We ran hybrid DFT (HSE06) on Y2OsPt3Si4 [P-4m2] and found that its C33 is 271.8 GPa, its C44 is 81.89 GPa, its ν_H is 0.302, its longitudinal wave velocity of the polycrystalline aggregate is 5.274 km s⁻¹, its transverse wave speed c_T in a polycrystalline solid is 2.810 km s⁻¹ and its Θ_D (elastic) is 365.2 K.
We ran EAM (force field) on Ta7Mo [P4/mmm] (-1% equibiaxial strain in (001)) and found that its strain-induced change in total energy is 2.541 meV/atom and its average of the two in-plane principal stresses (tension taken as positive) is -2.298 GPa.
When Ru3Co2Al5 [P2/m] is calculated with DFT (r2SCAN), the atomic volume is 12.6 A^3/atom.
When Gd2MoO6 [I-42m] is calculated with hybrid DFT (HSE06), the total magnetic moment per atom is 1.56 μB per atom.
When MnAuIn [I4mm] is calculated with DFT (PBEsol), the frequency of the lowest Γ-point optical mode (negative values denote imaginary frequencies) is 85.31 cm-1.
We ran r²SCAN+D3(BJ) on HfZr2TiTe8 [P2/m] and found that its bulk modulus B_0 is 28 GPa.
We ran rVV10 on Ge2S3Se [Cm] and found that its harmonic mean of the directional hole effective masses is 1.544 m₀.
When Ca2Ti2SnO8 [C2/m] is calculated with DFT (r2SCAN), the calculated band gap is 3.45 eV.